Computed values

We ran DD-PBE0 on HSE06 geometries on a Sr substitutional on Hf next to a Sr substitutional on Hf (Sr_Hf–Sr_Hf) in HfZrO₄ (HZO) [Pc] (polar orthorhombic phase, Hf and Zr in alternate (001) planes, charge -1, spin 1/2, about C1 symmetry, nucleus: Sr with 8 O at 2.22 to 2.70 Å, part of the defect, 2.28 Å from the atom with the most spin) (remark: this charge is never the stable one; the sign means little, as η is near 1) and found that its nuclear quadrupole coupling constant of ⁸⁷Sr is 50.5 MHz.
We ran r2SCAN on HSE06 geometries on a Co substitutional on Ti (Co_Ti) in tetragonal strontium titanate (charge 0, spin 1/2, about C1 symmetry, nucleus: Sr with 12 O at 2.68 to 2.83 Å, 3.33 Å from the atom with the most spin) (remark: some of the distortion may be the host's own) and found that its nuclear quadrupole coupling constant of ⁸⁷Sr is -4.47 MHz and its spin density integrated over the atom's Voronoi cell is 0.002 electrons.